Within r²SCAN+rVV10, VSbS₃ in R3̄ is found to have a modulus of elasticity in shear of 18 GPa and an E-modulus of 46 GPa. Li₄Hg₂₉Mn₂Se₃₂ in Cmm2 was studied in r²SCAN+rVV10, where its modulus of elasticity in shear equals 12 GPa and its E-modulus equals 32 GPa. Within GGA-PBEsol, Zr₂Ru₃Si in P6₃/mmc is found to have a modulus of elasticity in shear of 68 GPa and an E-modulus of 184 GPa. Within r²SCAN, Ba7Ir2O13 in P-1 is found to have a modulus of elasticity in shear of 29 GPa and an E-modulus of 77 GPa. Within r²SCAN, LaBiO₃ in R3c is found to have a modulus of elasticity in shear of 18 GPa and an E-modulus of 48 GPa. Within r²SCAN+rVV10, GeAs₂O₇ in P1̄ is found to have a modulus of elasticity in shear of 36 GPa and an E-modulus of 93 GPa. Within r²SCAN+rVV10, Cu₂HfI₆ in Pc is found to have a modulus of elasticity in shear of 7 GPa and an E-modulus of 19 GPa. Within r²SCAN, CsSc4Fe2Te2 in P4/mmm is found to have a modulus of elasticity in shear of 20 GPa and an E-modulus of 50 GPa. Within GGA-PBEsol, HfGaGe in Cmcm is found to have a modulus of elasticity in shear of 75 GPa and an E-modulus of 185 GPa. Within r²SCAN+U+rVV10, nickel chromate in Cmcm is found to have a modulus of elasticity in shear of 56 GPa and an E-modulus of 138 GPa. TiSi₂O₆ in Cc was studied in r²SCAN, where its modulus of elasticity in shear equals 15 GPa and its E-modulus equals 32 GPa. ZnTaO₃ in P1̄ was studied in r²SCAN, where its modulus of elasticity in shear equals 48 GPa and its E-modulus equals 132 GPa.